Simulation summary

Ta4Al3 (P6/mmm) / r2SCAN meta-GGA / E_f: -0.26 eV/atom
Zn2CdMgTe4 (I-42m) / HSE06+D3 / E_f: -0.61 eV/atom
VBi6O12 (R-3) / r2SCAN meta-GGA / E_f: -1.43 eV/atom
InSiS3 (P-31m) / rev-vdW-DF2 / E_f: -0.62 eV/atom
Ti2GeC MAX phase (P6_3/mmc) / r2SCAN meta-GGA / E_f: -0.89 eV/atom
Fe-langasite TaFe3Ba3Si2O14 / HSE06 hybrid DFT / E_f: -2.69 eV/atom
Co3Fe2Si (P-3m1) / r2SCAN meta-GGA / E_f: -0.34 eV/atom
CuLi (Fd-3m) / r2SCAN meta-GGA / E_f: 0.01 eV/atom
Mg14CdZnO16 (P4/mmm) / r2SCANh / E_f: -2.76 eV/atom
In2Ga3P3S3 (Pmm2) / r2SCAN meta-GGA / E_f: -0.60 eV/atom
Rh7AlAg8S16 (C2/m) / r2SCANh / E_f: -0.59 eV/atom
Hf3Fe8Ga (R3m) / r2SCAN meta-GGA / E_f: -0.20 eV/atom
Al8GaIn3Sb12 (P1) / HSEsol / E_f: -0.24 eV/atom
V7Sn (I4/mmm) / DFT (PBEsol) / E_f: -0.03 eV/atom
Al3ReY2 (P6_3/mmc) / r2SCAN+rVV10 / E_f: -0.50 eV/atom
W2Sc5C7 (Cmmm) / r2SCAN+rVV10 / E_f: -0.59 eV/atom
BeAu2 (I4/mmm) / r2SCAN meta-GGA / E_f: -0.12 eV/atom
La2CaS2F4 (I4/mmm) / r2SCAN meta-GGA / E_f: -3.73 eV/atom
IrMoTi3 (Cmcm) / r2SCAN meta-GGA / E_f: -0.56 eV/atom
Nb36MnSi23 (Pmm2) / DFT (PBEsol) / E_f: -0.68 eV/atom
MgGeO3 ilmenite / r2SCAN meta-GGA / E_f: -2.35 eV/atom [measured: MgGeO3 (phase not stated): formation enthalpy -1208.3 kJ/mol (298 K)]
AgY2Te (R-3m) / r2SCAN+rVV10 / E_f: -0.84 eV/atom
Ta2Te3 (P6_3/mmc), spin-unpolarized / r2SCAN+rVV10 / E_f: -0.31 eV/atom
RuSi15C16 (I-43m) / r2SCAN meta-GGA / E_f: -0.18 eV/atom
Sn2PdCa (Cmcm) / r2SCAN meta-GGA / E_f: -0.69 eV/atom
gamma-Ta2Ba4O9 (P6_3/m) / SCAN / E_f: -3.24 eV/atom
Sr16LuSc15O40 (Cm) / r2SCAN meta-GGA / E_f: -3.43 eV/atom
Ra4Ge2O (P2_1/m) / r2SCAN meta-GGA / E_f: -1.01 eV/atom
Ru3Hf3SiP2 (P-62m) / r2SCAN meta-GGA / E_f: -1.14 eV/atom
rutile SnO2 / B3LYP / E_f: -1.66 eV/atom [measured: formation enthalpy -580.7 kJ/mol (tetragonal, 298 K)]
ZnPtY (Pnma) / r2SCAN meta-GGA / E_f: -1.04 eV/atom
ordered ZnSe0.75S0.25 (P-43m) / r2SCAN+rVV10 / E_f: -0.86 eV/atom